| Crystal | System | Functional | Mg-O bond length (min) [Å] | Largest bonded Mg–O distance [Å] | Mg–I bond length to the adsorbate [Å] |
|---|---|---|---|---|---|
| MgO(100) (clean surface) | surface Mg atom (bonded to 5 O, and to I of the adsorbate; level with the adsorbate-free surface's top heavy atom; one of 2 alike) beside intact adsorbed SiH2I2, 0.71 nm⁻² coverage | r²SCAN+rVV10 | 2.00 | 2.27 | 3.05 |